Simulation summary

Q: What does HSE06 give for Cr2Ru [No. 227]?
A: The near-Fermi-level density of states (DOS, window half-width ≈ 0.4 eV) is 0.631 states/eV per atom.

Q: What does r2SCAN give for a neutral H interstitial in Sc3Pd2Ge4 [C2/m] (27-atom cell)?
A: The near-Fermi-level density of states (DOS, window half-width ≈ 0.4 eV) is 0.337 states/eV per atom.

Task: estimate the GFN1-xTB (tight binding) result for a neutral H interstitial in SnGe5Si8 [R3m] (42-atom cell).
Answer: near-Fermi-level density of states (DOS, window half-width ≈ 0.4 eV) 0.162 states/eV per atom

Q: What does r2SCAN give for a neutral missing Fe atom (site 2 of 2) in Sr2LaFe3O9 [No. 164] (supercell of 45 atoms)?
A: The near-Fermi-level density of states (DOS, window half-width ≈ 0.4 eV) is 0.141 states/eV per atom, the spin polarisation near the Fermi level is 4.84 %, the total spin moment per cell is 30.85 Bohr magnetons and the maximum atom-resolved spin moment is 3.346 Bohr magnetons.